DFT results

With ωB97M(2)//PBE0-D3(BJ), we obtain for the gas-phase reaction MoO2Cl2 + H2O → MoO2Cl(OH) + HCl (remark: not checked against measurements; the barrier from the reactants' complex may be much higher) a one-step activation enthalpy at 298 K relative to the separated reactants of 49.1 kJ mol⁻¹.
With optB88-vdW//PBE0-D3(BJ), we obtain for the gas-phase reaction Rh(MeCp)(chd) → Rh(cyclo[CH2CHCHCHCHCH]) + cyclo[C(CH3)CHCH2CHCH] (chd: 1,3-cyclohexadiene) (remark: the same calculation in ωB97M-V missed its lab check on main-group barriers; the saddle lies below the separated products) an activation enthalpy of an individual reaction step at 298 K of 246.4 kJ mol⁻¹.
Calculations on the gas-phase reaction CdMe2 + H2O → CdMe(OH) + CH4 with ωB97M(2)//PBE0-D3(BJ) (remark: not checked against measurements; the barrier from the reactants' complex may be much higher) yield a one-step activation enthalpy at 298 K relative to the separated reactants of 88.6 kJ mol⁻¹.
With PW6B95-D3(BJ)//ωB97X-D3(BJ), we obtain for the gas-phase reaction CoCp(CO)2 + Si(NH2)4 → Co(NH2)(CO)2 + Si(NH2)3(cyclo[CHCHCHCHCH]) (second reactant: a molecular model of an amino group; surface modeled: silicon nitride) (remark: not checked against measurements; the saddle lies below the separated products; another of the model's groups binds in the highest saddle, which may lie too low) a 298 K activation enthalpy for the triplet channel measured from the separated-reactant asymptote of 148.5 kJ mol⁻¹.
With rev-vdW-DF2//PBE0-D3(BJ), we obtain for the gas-phase reaction AlH2Cl → AlH + HCl (remark: the same calculation in ωB97M-V missed its lab check on main-group barriers; the saddle lies below the separated products) an activation enthalpy of an individual reaction step at 298 K of 254.9 kJ mol⁻¹.
With CCSD(T)//PBE0-D3(BJ), we obtain for the gas-phase reaction Si(NHiPr)(NMe2)3 → Si(NH2)(NMe2)3 + propene (remark: not checked against measurements) a single-step barrier height in enthalpy at 298 K of 292.6 kJ mol⁻¹.
With ωB97M-V//PBE0-D3(BJ), we obtain for the gas-phase reaction Zn(C2H5)(dmap) → ZnH(C2H5) + CH3N(CH3)CH2C(CH3)O (dmap: 1-dimethylamino-2-propoxide) (remark: this method missed its lab check on main-group barriers; the saddle lies below the separated products) an activation enthalpy of an individual reaction step at 298 K of 142.9 kJ mol⁻¹.
Calculations on the gas-phase reaction GeMe3(OEt) → GeMe3(OH) + C2H4 with ωB97M-V//PBE0-D3(BJ) (remark: not checked against measurements) yield a single-step barrier height in enthalpy at 298 K of 262.9 kJ mol⁻¹, a ΔG‡ (298 K, 1 bar), one step of 261 kJ mol⁻¹, a ΔG‡ (500 K, 1 bar), one step of 260 kJ mol⁻¹ and a ΔG‡ (700 K, 1 bar), one step of 258 kJ mol⁻¹.
With r2SCAN-D4//PBE0-D3(BJ), we obtain for the gas-phase reaction Ti(OMe)3(OtBu) → Ti(OH)(OMe)3 + Me2C=CH2 (remark: not checked against measurements) a single-step barrier height in enthalpy at 298 K of 204.2 kJ mol⁻¹.
Calculations on gas-phase silyl group transfer between AlH(CH3)2 and Si2H6 producing AlH(SiH3)(CH3) and SiH3CH3 with PBE0-D3(BJ)//ωB97X-D3(BJ) (remark: not checked against measurements) yield an activation enthalpy at 298 K relative to the separated reactants on the singlet surface of 106.9 kJ mol⁻¹.
Calculations on the gas-phase reaction P(OMe)3 + NH3 → P(NH2)(OMe)2 + MeOH with PBE0-D3(BJ) (remark: not checked against measurements; the barrier from the reactants' complex may be much higher) yield a one-step activation enthalpy at 298 K relative to the separated reactants of 181.1 kJ mol⁻¹ and a ΔS‡ (298 K, 1 bar), one step, relative to separated reactants of -167 J/(mol K).
With PW6B95-D3(BJ)//ωB97X-D3(BJ), we obtain for the gas-phase abstraction Ru(EtCp)2 + OH → Ru(cyclo[C(CHCH3)CHCHCHCH])(EtCp) + H2O (remark: the same calculation in ωB97M-V missed its lab check on activation energies) a ΔH‡ (298 K, doublet path, vs. separated reactants) of -27.7 kJ mol⁻¹.
With ωB97M-V//PBE0-D3(BJ), we obtain for the gas-phase reaction TeH(NEtMe) → TeH(NHMe) + C2H4 (remark: not checked against measurements) a single-step barrier height in enthalpy at 298 K of 275.9 kJ mol⁻¹, a ΔG‡ (298 K, 1 bar), one step of 275 kJ mol⁻¹, a ΔG‡ (500 K, 1 bar), one step of 275 kJ mol⁻¹ and a ΔG‡ (700 K, 1 bar), one step of 274 kJ mol⁻¹.
With r2SCAN-D4//ωB97X-D3(BJ), we obtain for the gas-phase oxidative addition RhCp + HI → RhHCpI (remark: the same calculation in ωB97M-V missed its lab check on activation energies) a 298 K activation enthalpy for the triplet channel measured from the separated-reactant asymptote of -85.5 kJ mol⁻¹.
With ωB97M(2)//PBE0-D3(BJ), we obtain for the gas-phase reaction TiCl3(OtBu) → TiCl3(OH) + Me2C=CH2 (remark: not checked against measurements) a single-step barrier height in enthalpy at 298 K of 153.9 kJ mol⁻¹.
With rev-vdW-DF2//PBE0-D3(BJ), we obtain for the gas-phase reaction Rh(EtCp)(cod) → RhH(cod) + cyclo[C(CHCH3)CHCHCHCH] (cod: 1,5-cyclooctadiene) (remark: the same calculation in ωB97M-V missed its lab check on main-group barriers; the saddle lies below the separated products) an activation enthalpy of an individual reaction step at 298 K of 285.8 kJ mol⁻¹.
With rev-vdW-DF2//PBE0-D3(BJ), we obtain for the gas-phase reaction Al(CH2CHCH2)(N(CH3)2)2 → Al(CH2CHCH)(N(CH3)2) + HN(CH3)2 (remark: the same calculation in ωB97M-V missed its lab check on main-group barriers; the saddle lies below the separated products) an activation enthalpy of an individual reaction step at 298 K of 137.1 kJ mol⁻¹.
With PBE0-D3(BJ)//ωB97X-D3(BJ), we obtain for the gas-phase reaction WF6 + Si(OH)(NH2)3 → W(OSi(NH2)3)F5 + HF (second reactant: a molecular model of a silanol on nitride; surface modeled: silicon nitride) (remark: not checked against measurements) an activation enthalpy at 298 K relative to the separated reactants on the singlet surface of 42.0 kJ mol⁻¹.
Calculations on the gas-phase reaction Si(OiPr)4 + H2O → Si(OH)(OiPr)3 + iPrOH with PBE0-D3(BJ) (remark: not checked against measurements; the barrier from the reactants' complex may be much higher) yield a one-step activation enthalpy at 298 K relative to the separated reactants of 83.5 kJ mol⁻¹ and a ΔS‡ (298 K, 1 bar), one step, relative to separated reactants of -173 J/(mol K).
With PW6B95-D3(BJ)//ωB97X-D3(BJ), we obtain for the gas-phase reaction Si(CH3)3(N(CH3)2) + C6H5OH → Si(CH3)3(OC6H5) + HN(CH3)2 (second reactant: a molecular model of a phenolic hydroxyl; surface modeled: an oxidised carbon mask, or a resist) (remark: not checked against measurements; part of the path wasn't followed, so the barrier may be higher) an activation enthalpy at 298 K relative to the separated reactants on the singlet surface of 46.8 kJ mol⁻¹.
Calculations on the gas-phase ligand exchange GeCl4 + BH3 → GeHCl3 + BH2Cl with PBE0-D3(BJ)//ωB97X-D3(BJ) (remark: not checked against measurements) yield an activation enthalpy at 298 K relative to the separated reactants on the singlet surface of 24.3 kJ mol⁻¹.
Calculations on the gas-phase reaction TeH(nPr) → Te + C3H8 with ωB97M(2)//PBE0-D3(BJ) (remark: not checked against measurements; the products need a change of spin) yield a single-step barrier height in enthalpy at 298 K of 160.4 kJ mol⁻¹.
Calculations on the gas-phase reaction HN(CH3)2 + cyclo[OSiH2OSiH2] → CH3N(CH3)SiH2OSiH2OH (second reactant: a molecular model of a siloxane ring of two Si; surface modeled: silica) with r2SCAN-D4//ωB97X-D3(BJ) (remark: not checked against measurements) yield an activation enthalpy at 298 K relative to the separated reactants on the singlet surface of -2.3 kJ mol⁻¹.
With PBE0-D3(BJ)//ωB97X-D3(BJ), we obtain for the gas-phase ligand exchange Ru(Me-amd)2(CO)2 + SiH2Cl2 → Ru(Me-amd)Cl(CO)2 + SiH2ClN(C(CH3)(NCH3))(CH3) (Me-amd: N,N'-dimethylacetamidinate) (remark: not checked against measurements; the saddle lies below the separated products) an activation enthalpy at 298 K relative to the separated reactants on the singlet surface of 9.1 kJ mol⁻¹.